DFT results

We ran rev-vdW-DF2 on CdSn₃Cu₂O₆ (P4mm) and found that its volume per atom is 15.1 Å³ per atom.
When IrP2 (P21/c) is calculated with GGA-PBEsol, the volume per atom is 15.1 Å³ per atom.